Formula; Symmetry; System; Method; Result
Sc6Au5Ag; Cmmm, #65; -; PBEsol; "density of electronic states g(E) within roughly 0.4 eV on either side of the Fermi level 0.852 states/eV per atom; shear modulus (VRH average) 36.64 GPa; E_VRH 99.06 GPa; Poisson's ratio from the Hill-averaged bulk and shear moduli 0.352; polycrystalline longitudinal sound velocity 4.017 km/s; transverse elastic wave velocity in the polycrystal 1.921 km/s"
In3Se4; R-3m, #166; Mo_In defect (6-fold site), 1 of 12 replaced; rVV10; "density of electronic states g(E) within roughly 0.4 eV on either side of the Fermi level 0.315 states/eV per atom; spin polarization near the Fermi level -11.53 %; largest on-site spin moment 1.968 μB"
SrCaAuSi3; Fmmm, #69; neutral Ca_Sr defect, periodic cell with 24 atoms; r2SCAN; density of electronic states g(E) within roughly 0.4 eV on either side of the Fermi level 0.192 states/eV per atom
Sr2Au4ZnAl3; P-4m2, #115; Ag_Au defect (site 2 of 3), with 5% silver; PBEsol; density of electronic states g(E) within roughly 0.4 eV on either side of the Fermi level 0.489 states/eV per atom
Fe8Ga; I4/mmm, #139; neutral V_Fe defect (8-fold site), periodic cell with 27 atoms; HISS; "density of electronic states g(E) within roughly 0.4 eV on either side of the Fermi level 0.287 states/eV per atom; spin polarization near the Fermi level -19.64 %; total spin magnetic moment of the cell 66.36 μB; largest on-site spin moment 3.188 μB"
WAl5; P6322; Pt substituting for Al (site 3 of 3), 1 in 30; SCAN+rVV10; density of electronic states g(E) within roughly 0.4 eV on either side of the Fermi level 0.229 states/eV per atom
RbMnP; P4/nmm, #129; neutral V_Mn defect, periodic cell with 24 atoms; HSE06; "density of electronic states g(E) within roughly 0.4 eV on either side of the Fermi level 0.336 states/eV per atom; spin polarization near the Fermi level 26.30 %"
β-diniobium carbide; -; -; LAK; density of electronic states g(E) within roughly 0.4 eV on either side of the Fermi level 0.429 states/eV per atom
SrAu3Zn2; P6/mmm, #191; Sn_Zn defect, 1 of 12 replaced; PBEsol; density of electronic states g(E) within roughly 0.4 eV on either side of the Fermi level 0.410 states/eV per atom
ScHfTi2Sb2; I4mm, #107; Mo_Ti defect, 1 of 10 replaced; r2SCAN+D3(BJ); density of electronic states g(E) within roughly 0.4 eV on either side of the Fermi level 0.695 states/eV per atom
HfTi4NbN6; P4mm, #99; -; rev-vdW-DF2; density of electronic states g(E) within roughly 0.4 eV on either side of the Fermi level 0.411 states/eV per atom
YPt2Cu; P4/mmm; -; r2SCAN+SOC; density of electronic states g(E) within roughly 0.4 eV on either side of the Fermi level 0.166 states/eV per atom
In4N2PAs; P1, #1; S_N defect (site 1 of 2), 1 of 8 replaced; vdW-DF-cx; density of electronic states g(E) within roughly 0.4 eV on either side of the Fermi level 0.118 states/eV per atom
LaZrNi8B2; P6/mmm, #191; -; PBEsol; density of electronic states g(E) within roughly 0.4 eV on either side of the Fermi level 0.598 states/eV per atom
Mg6ZnIn2; P-62m, #189; neutral V_In defect, periodic cell with 27 atoms; HSEsol; density of electronic states g(E) within roughly 0.4 eV on either side of the Fermi level 0.321 states/eV per atom
Ti3TaS2Te5Se; Pm, #6; -; mBEEF; density of electronic states g(E) within roughly 0.4 eV on either side of the Fermi level 0.487 states/eV per atom